DFT results

Compound & Space group & System & Functional & Surface energy [J m⁻²] \\
\hline
Hg8Zn3MoTe12 & P1 & (-111) surface & r2SCAN+rVV10 & 0.34 \\